PtPd2Mg8 (Immm) / r2SCAN meta-GGA / electrons per atom (filled shells, Pd 4d): 9.7 / band centre from the Fermi level (filled shells, Pd 4d): -3.31 eV / electrons per atom (filled shells, Pt 5d): 9.5 / band centre from the Fermi level (filled shells, Pt 5d): -3.30 eV
PuRbBr3 (Pnma) / r²SCAN+U / electrons per atom (filled shells, Rb 4p): 6.0 / band centre from the valence band top (filled shells, Rb 4p): -12.92 eV / electrons per atom (filled shells, Pu 6d): 1.1 / electrons per atom (filled shells, Pu 5f): 6.0 / band centre from the valence band top (filled shells, Pu 5f): -0.46 eV / electrons per atom (filled shells, Br 4p): 5.5
C4H18CaCl2O8 (C2/c) / r²SCAN+rVV10 / electrons per atom (filled shells, H 1s): 0.5 / band centre from the valence band top (filled shells, H 1s): -5.40 eV / electrons per atom (filled shells, C 2p): 2.6 / band centre from the valence band top (filled shells, C 2p): -4.61 eV / electrons per atom (filled shells, O 2p): 4.9 / band centre from the valence band top (filled shells, O 2p): -3.46 eV
Cr2P3 (C2/m) / r2SCAN meta-GGA / electrons per atom (filled shells, Cr 3d): 5.1 / band centre from the Fermi level (filled shells, Cr 3d): -2.33 eV / electrons per atom (filled shells, P 3p): 3.5 / band centre from the Fermi level (filled shells, P 3p): -3.49 eV
Al3Au8Cu2 (Cmmm) / r2SCAN meta-GGA / electrons per atom (filled shells, Cu 3d): 9.8 / band centre from the Fermi level (filled shells, Cu 3d): -2.59 eV / electrons per atom (filled shells, Au 5d): 9.7 / band centre from the Fermi level (filled shells, Au 5d): -5.06 eV / electrons per atom (filled shells, Al 3p): 2.4 / band centre from the Fermi level (filled shells, Al 3p): -4.77 eV
Cu2ErGe2 (I4/mmm) / r2SCAN meta-GGA / electrons per atom (filled shells, Er 5d): 2.2 / band centre from the Fermi level (filled shells, Er 5d): -3.08 eV / electrons per atom (filled shells, Cu 3d): 9.7 / band centre from the Fermi level (filled shells, Cu 3d): -3.71 eV / electrons per atom (filled shells, Ge 4s): 1.4 / band centre from the Fermi level (filled shells, Ge 4s): -9.56 eV
InAgYLa (F-43m) / r2SCAN meta-GGA / electrons per atom (filled shells, La 5d): 2.3 / band centre from the Fermi level (filled shells, La 5d): -2.00 eV / electrons per atom (filled shells, La 4f): 0.1 / band centre from the Fermi level (filled shells, La 4f): -1.29 eV / electrons per atom (filled shells, Y 4d): 1.8 / band centre from the Fermi level (filled shells, Y 4d): -1.84 eV
Cr8Fe2NiCuS16 (R3m) / r2SCAN meta-GGA / electrons per atom (filled shells, Cu 3d): 9.7 / band centre from the valence band top (filled shells, Cu 3d): -1.99 eV / electrons per atom (filled shells, Ni 3d): 8.6 / band centre from the valence band top (filled shells, Ni 3d): -1.98 eV / electrons per atom (filled shells, Fe 3d): 6.2 / band centre from the valence band top (filled shells, Fe 3d): -4.26 eV
Cd2PtBr8 (C2/m) / r²SCAN+rVV10 / electrons per atom (filled shells, Cd 4d): 10 / band centre from the valence band top (filled shells, Cd 4d): -7.35 eV / electrons per atom (filled shells, Pt 5d): 8.3 / band centre from the valence band top (filled shells, Pt 5d): -3.50 eV / electrons per atom (filled shells, Br 4p): 5.4 / band centre from the valence band top (filled shells, Br 4p): -1.72 eV
MoPaO5 (C2/c) / r2SCAN meta-GGA / electrons per atom (filled shells, Pa 6d): 1.5 / band centre from the valence band top (filled shells, Pa 6d): -5.37 eV / electrons per atom (filled shells, Pa 5f): 1.5 / band centre from the valence band top (filled shells, Pa 5f): -4.00 eV / electrons per atom (filled shells, Mo 4d): 3.5 / band centre from the valence band top (filled shells, Mo 4d): -5.38 eV
Sn4Rh6B (P6_3/mmc) / r2SCAN meta-GGA / electrons per atom (filled shells, Rh 4d): 8.4 / band centre from the Fermi level (filled shells, Rh 4d): -2.79 eV / electrons per atom (filled shells, Sn 5s): 1.4 / band centre from the Fermi level (filled shells, Sn 5s): -8.02 eV / electrons per atom (filled shells, Sn 5p): 2.4 / band centre from the Fermi level (filled shells, Sn 5p): -3.75 eV
AlFeY2O6 (P2_1/c) / r²SCAN+U / electrons per atom (filled shells, O 2p): 5.1 / band centre from the valence band top (filled shells, O 2p): -2.38 eV